DFT results

## H_i in the interfacial region of SiO2 on Si(001), bonded to 2 Si (charge +1) or 1 Si (charge -1), 7.1 Å into Si from interface 1
HSE06 results
remark: one site in one model
total spin moment in charge state +1: 0.00 μ_B
nearest-neighbour distance of the H atom (H–Si), q = +1: 1.596 Å
IAO atomic charge of H for the defect in charge state +1: -0.13 e